DFT results

rhombohedral Ba2Br6KNa (R3)
functional: HSE
calculated minimum vertical band gap: 5.699 eV